According to DFT-r2SCAN, intermetallic Ti$_{4}$NiCu$_{3}$ [Pmm2, no. 25] has a formation energy of -0.2 eV/atom. At the PET-OMat-S (machine-learned potential) level, intermetallic Mg$_{4}$RuCu$_{3}$ [P4/mmm, no. 123] shows a formation energy of 0.0 eV/atom. According to SevenNet-0 (machine-learned potential), Zn2Si2P3Sb [C2] has a formation energy of -0.2 eV/atom. At the AM05 level, intermetallic ZrHf$_{2}$Al$_{4}$ [I4/mmm, no. 139] shows a formation energy of -0.4 eV/atom. According to MS-PBEl, NbMo$_{2}$S$_{4}$ (niobium molybdenum sulfide) [C2/m, no. 12] has a formation energy of -0.7 eV/atom. At the RPA@r2SCAN level, AgHSe [Cc, no. 9] (remark: doubtful: it includes the strain energy of another functional's geometry) shows a formation energy of 0.0 eV/atom. At the DFT-r2SCAN level, PtGe2SSe2 [P3m1] (remark: doubtful: it includes the strain energy of another functional's geometry) shows a formation energy of -0.1 eV/atom. According to DFT-PBEsol, Bi$_{2}$Sb$_{2}$Se$_{3}$Te$_{3}$ [Imm2, no. 44] has a formation energy of -0.1 eV/atom. At the mBEEF level, intermetallic LaAu$_{2}$ZnSn [P4/nmm, no. 129] (remark: doubtful: it includes the strain energy of another functional's geometry) shows a formation energy of -0.8 eV/atom. According to DFT-r2SCAN, OsTlCl$_{6}$ (osmium thallium chloride) [R$\bar{3}$m, no. 166] (remark: doubtful: it includes the strain energy of another functional's geometry) has a formation energy of -0.8 eV/atom. According to PET-OMat-S (machine-learned potential), HfZrSe4 [P2/m] (remark: doubtful: it includes the strain energy of another functional's geometry) has a formation energy of -1.3 eV/atom. At the LAK level, intermetallic Ti$_{6}$RhCu [I4/mmm, no. 139] (remark: doubtful: it includes the strain energy of another functional's geometry) shows a formation energy of -0.2 eV/atom. According to r2SCAN+rVV10, CoAu2AgIn2 [R3m] (remark: doubtful: it includes the strain energy of another functional's geometry) has a formation energy of 0.1 eV/atom. At the DFT (LDA) level, NbW2S3Se3 [P3m1] (remark: doubtful: it includes the strain energy of another functional's geometry) shows a formation energy of -0.9 eV/atom. According to PET-OMat-S (machine-learned potential), intermetallic Ba$_{6}$MgAu [I4/mmm, no. 139] has a formation energy of -0.2 eV/atom. At the PET-OMat-S (machine-learned potential) level, intermetallic RuCo$_{2}$Ni$_{2}$Al$_{5}$ [R3m, no. 160] shows a formation energy of -0.6 eV/atom.